Computed values

[LAK with a full core hole on r²SCAN geometries] amorphous InGaZnO4 with a low mass density of 4.75 g cm⁻³, O atom (of a hydroxyl; neighbours Ga at 2.05 Å (which has 5 O), Zn at 2.15 Å (4 O), In at 2.33 Å (5 O); H at 0.972 Å; 0.97 Å from the defect) at interstitial H (charge +1; as a hydroxyl; nearest metals Ga at 2.4 Å, Zn at 2.6 Å, In at 2.7 Å, Ga at 3.2 Å and Zn at 3.3 Å), 1 eV broadening, energy scale calibrated to ZnO's measured peak (remark: not checked against measurements; a learned potential made the glass; includes a lasting rearrangement of the glass): cross section at the 1st of 2 maxima in the O K-edge NEXAFS spectrum = 1.55 Mb, σ_peak (O K-edge, 2nd of 2 peaks) = 0.84 Mb
[LAK with a full core hole on r²SCAN geometries] a-InGaZnO (In:Ga:Zn = 4:1:1), O atom (neighbours In at 2.15 Å (which has 6 O), In at 2.18 Å (6 O), Zn at 2.20 Å (5 O), In at 2.24 Å (6 O)), defect-free, quenched sample 6, 1 eV broadening, energy scale calibrated to ZnO's measured peak (remark: not checked against measurements; a learned potential made the glass): cross section at the 1st of 2 maxima in the O K-edge NEXAFS spectrum = 1.41 Mb, σ_peak (O K-edge, 2nd of 2 peaks) = 0.78 Mb
[r²SCAN with half a core hole] a-InGaZnO (In:Ga:Zn = 10:1:1), O atom (of a hydroxyl; neighbours Ga at 1.86 Å (which has 5 O), In at 2.24 Å (6 O); H at 0.996 Å; 1.0 Å from the defect) at interstitial H (charge +1; as a hydroxyl; nearest metals Ga at 2.4 Å, In at 2.6 Å, In at 2.8 Å, In at 2.9 Å and Zn at 3.2 Å), 1 eV broadening, energy scale calibrated to ZnO's measured peak (remark: not checked against measurements; a learned potential made the glass; includes a lasting rearrangement of the glass): cross section at the 1st of 2 maxima in the O K-edge NEXAFS spectrum = 0.84 Mb, σ_peak (O K-edge, 2nd of 2 peaks) = 1.48 Mb
[r²SCAN with half a core hole] gallium zinc oxide (amorphous, 1 Ga per 5 Zn), O atom (of a hydroxyl; neighbours Ga at 1.93 Å (which has 4 O), Zn at 2.13 Å (4 O), Zn at 2.19 Å (4 O); H at 0.993 Å; 0.99 Å from the defect) at interstitial H (charge +1; as a hydroxyl; nearest metals Zn at 2.4 Å, Ga at 2.5 Å, Zn at 2.6 Å, Ga at 2.6 Å and Zn at 2.8 Å), 1 eV broadening, energy scale calibrated to ZnO's measured peak (remark: not checked against measurements; a learned potential made the glass): height of the only peak in the O K-edge absorption cross-section = 1.66 Mb
[r²SCAN with half a core hole] indium zinc oxide (amorphous, 5 In per 1 Zn), O atom (neighbours In at 2.17 Å (which has 5 O), In at 2.20 Å (5 O), In at 2.29 Å (5 O), In at 2.45 Å (5 O); 2.4 Å from the defect) at an O vacancy (charge +2; the missing O was bonded to 3 In; nearest metals In at 2.5 Å, In at 2.6 Å, In at 2.6 Å, In at 3.4 Å and In at 3.4 Å), 1 eV broadening, energy scale calibrated to ZnO's measured peak (remark: not checked against measurements; a learned potential made the glass): cross section at the 1st of 3 maxima in the O K-edge NEXAFS spectrum = 1.53 Mb, σ_peak (O K-edge, 2nd of 3 peaks) = 0.81 Mb, O K-edge XANES intensity at the top of peak 3 of 3 (as a cross section) = 0.43 Mb
[r²SCAN with a full core hole] amorphous In-Ga-Zn oxide (In:Ga:Zn = 3:1:2), O atom (neighbours Zn at 2.04 Å (which has 5 O), In at 2.06 Å (6 O), In at 2.13 Å (6 O), Ga at 2.25 Å (5 O)), defect-free, quenched sample 7, 1 eV broadening, energy scale calibrated to ZnO's measured peak (remark: not checked against measurements; a learned potential made the glass): cross section at the 1st of 4 maxima in the O K-edge NEXAFS spectrum = 0.74 Mb, σ_peak (O K-edge, 2nd of 4 peaks) = 0.81 Mb, O K-edge XANES intensity at the top of peak 3 of 4 (as a cross section) = 0.92 Mb, maximum cross-section of the 4th of 4 peaks in the O K-edge absorption spectrum = 0.66 Mb
[LAK with a full core hole on r²SCAN geometries] indium zinc oxide (amorphous, 2 In per 1 Zn), O atom (neighbours Zn at 1.98 Å (which has 4 O), In at 2.20 Å (6 O), In at 2.26 Å (5 O), Zn at 2.27 Å (5 O)), defect-free, quenched sample 4, 1 eV broadening, energy scale calibrated to ZnO's measured peak (remark: not checked against measurements; a learned potential made the glass): cross section at the 1st of 3 maxima in the O K-edge NEXAFS spectrum = 1.20 Mb, σ_peak (O K-edge, 2nd of 3 peaks) = 0.72 Mb, O K-edge XANES intensity at the top of peak 3 of 3 (as a cross section) = 0.33 Mb
[LAK with a full core hole on r²SCAN geometries] a-InGaZnO (In:Ga:Zn = 3:2:1), O atom (neighbours Ga at 1.90 Å (which has 4 O), Ga at 1.99 Å (4 O), In at 2.26 Å (6 O), In at 2.41 Å (6 O)), defect-free, quenched sample 3, 1 eV broadening, energy scale calibrated to ZnO's measured peak (remark: not checked against measurements; a learned potential made the glass): cross section at the 1st of 2 maxima in the O K-edge NEXAFS spectrum = 1.21 Mb, σ_peak (O K-edge, 2nd of 2 peaks) = 1.05 Mb